Simulation summary

HSE06 on r2SCAN geometries predicts that an O atom (bonded to 2 In and 1 Zn; 2.82 Å from the defect) at an O vacancy holding two H (charge +2; as one H on metal and a hydroxyl; the missing O was bonded to 1 In, 1 Ga and 1 Zn; nearest metals Ga at 1.6 Å, Zn at 2.0 Å, Zn at 3.0 Å, In at 3.0 Å and In at 3.6 Å) in a-InGaZnO₄ at a low density of 5.24 g/cm³ (remark: such values missed their lab check; a learned potential made the glass; the sign means little, as η is near 1) has a ¹⁷O quadrupole coupling constant (C_Q) of 5.81 MHz.